monoclinic C₁₄H₂₄N₂NiO₁₅P₄ in C2/c, at a pressure of 1 GPa by hybrid DFT (HSE06) → computed band gap 4.0 eV
triclinic C₇H₃ClN₂O₂ in P1̄, ε_[010] = +0.8%, uniaxial by rVV10 → computed band gap 2.4 eV